First-principles data

At the r²SCAN+U level, Sr2Ti2O5 (C2/m) shows a volume dependence of the magnetic moment, ∂ln m/∂ln V of 1.07 and a K of 122 GPa.
According to r²SCAN, CoNbAs (Pnma) has a volume dependence of the magnetic moment, ∂ln m/∂ln V of 2.09 and a K of 212 GPa.
According to r²SCAN, ZnPd₂Mn (Pmmm) has a volume dependence of the magnetic moment, ∂ln m/∂ln V of 0.35 and a K of 149 GPa.
At the r²SCAN level, CoFeMnSb (F4̄3m) shows a volume dependence of the magnetic moment, ∂ln m/∂ln V of 0.40 and a K of 183 GPa.
According to r²SCAN+U, V₃MgO₈ (Cm) has a volume dependence of the magnetic moment, ∂ln m/∂ln V of -0.03 and a K of 141 GPa.
At the r²SCAN level, Sn₄CoMg (I4/mcm) shows a volume dependence of the magnetic moment, ∂ln m/∂ln V of 1.36 and a K of 63.9 GPa.
According to r²SCAN, Al₅V₂ (P4/mbm) has a volume dependence of the magnetic moment, ∂ln m/∂ln V of 1.67 and a K of 103 GPa.
At the r²SCAN level, Mg₅Y₄Ca (P4/mmm) shows a volume dependence of the magnetic moment, ∂ln m/∂ln V of 0.48 and a K of 39.6 GPa.
According to r²SCAN, Pt₄MnSr₂Si₃ (P4̄m2) has a volume dependence of the magnetic moment, ∂ln m/∂ln V of 0.43 and a K of 121 GPa.
According to r²SCAN, GaMnAg₂S₄ (I4̄) has a volume dependence of the magnetic moment, ∂ln m/∂ln V of 0.56 and a K of 65.8 GPa.
According to r²SCAN, SrLaIrO6 (P-31c) has a volume dependence of the magnetic moment, ∂ln m/∂ln V of 0.02 and a K of 55.5 GPa.
At the r²SCAN level, CrMn2Co (Fm-3m) shows a volume dependence of the magnetic moment, ∂ln m/∂ln V of 0.85 and a K of 113 GPa.